* CrZn6 [I4/mmm], Cd incorporated on the Zn sublattice (site 1 of 2), sublattice concentration 1/24: DFT-HSE06 (remark: doubtful: it includes the strain energy of another functional's geometry) substitution energy E_sub 0.22 eV
* Ba5Ag3 [P63/mcm], Ca substituting for Ba (14-fold site), 1 in 20: DFT-HSE06 (remark: doubtful: it includes the strain energy of another functional's geometry) substitution energy E_sub -0.09 eV
* RhSbS3, Ir incorporated on the Rh sublattice in a sheet, sublattice concentration 1/8: DFT-HSE06 (remark: doubtful: it includes the strain energy of another functional's geometry) substitution energy E_sub 0.43 eV
* Ba2MgAu3Ge4 [P-4m2], Bi incorporated on the Ge sublattice (site 1 of 3), sublattice concentration 1/16: DFT-PBEsol substitution energy E_sub 0.41 eV